DFT results

Crystal & Theory & Remark & Result \\
\hline
amorphous Sb23Ge7Se46Te24 & r²SCAN+rVV10 & a learned potential made the glass; this method failed its lab check; its conductivities tend to be low & Allen-Feldman thermal conductivity at 300 K 0.148 W/(m·K); thermal diffusivity D at T = 300 K 0.117 mm²/s \\
Sn$_{0.42}$Si$_{0.24}$Zr$_{0.2}$In$_{0.14}$O$_{1.93}$ glass & r2SCAN & a learned potential made the glass & dielectric constant κ (static) 13.681 \\